heterostructure of SiO2 on 4H-SiC with (11-20) substrate orientation, O atom (bonded to 1 H at 1.00 Å, 1 C at 1.49 Å and 1 Si at 1.90 Å; bonded to the added H; 0.6 Å into the amorphous SiO2 from the interface) at an O vacancy with added H (charge +1; 0.7 Å into the amorphous SiO2 from the interface) in a stack
functional: HSE06 ΔSCF
remark: atoms' shifts narrowly missed their lab check; one small model of the interface; the passivant doesn't stay bonded at the defect
ΔBE(O 1s) vs. the interior mean of defect-free amorphous SiO2: 2.23 eV